When monoclinic HfMnZn2 (#11) (compare: mixture) is calculated with LDA against the same mixture relaxed again, the LDA energy relative to the mixture of competing phases is -35 meV/atom.
When triclinic CuNiF7 (#2) (compare: mixture) is calculated with LDA against the same mixture relaxed again, the LDA energy relative to the mixture of competing phases is 11 meV/atom.
When tetragonal Ca11La3Sm2O14 (#99) (compare: mixture) is calculated with LDA against the same mixture relaxed again, the LDA energy relative to the mixture of competing phases is 2 meV/atom.
We ran LDA against the same mixture relaxed again on Ca2YSe (P4/nmm) (compare: mixture) and found that its LDA energy relative to the mixture of competing phases is 116 meV/atom.
When tetragonal Os3CuAl6 (#123) (compare: mixture) is calculated with LDA against the same mixture relaxed again, the LDA energy relative to the mixture of competing phases is 22 meV/atom.
When monoclinic YScFe2CoIr (#8) (compare: mixture) is calculated with LDA against the same mixture relaxed again, the LDA energy relative to the mixture of competing phases is -52 meV/atom.
We ran LDA against the same mixture on trigonal K2BaTe2 (#164) (compare: mixture) and found that its LDA energy relative to the mixture of competing phases is 43 meV/atom.
When tetragonal Sr2ScO3Cl (#129) (compare: mixture) is calculated with LDA against the same mixture relaxed again, the LDA energy relative to the mixture of competing phases is -25 meV/atom.
We ran LDA against the same mixture relaxed again on monoclinic Th2TcCo3 (#12) (compare: mixture) and found that its LDA energy relative to the mixture of competing phases is 41 meV/atom.
We ran LDA against the same mixture relaxed again on tetragonal YNbCo (#129) (compare: mixture) and found that its LDA energy relative to the mixture of competing phases is -2 meV/atom.